When diffusion of the Al self-interstitial along the coincidence interface of NiAl(110) with Ta-terminated WC-type TaN(0001) (matched at 13:20 surface cells, rotated by 16.1°, TaN strained by 1.5% and -0.6%) is calculated with PBEsol (remark: the same calculation in r2SCAN missed its lab check; an idealized interface; the defect's lowest form includes an antisite, and might come apart), the segregation energy from the same defect in bulk NiAl (negative if bound) is -3.49 eV.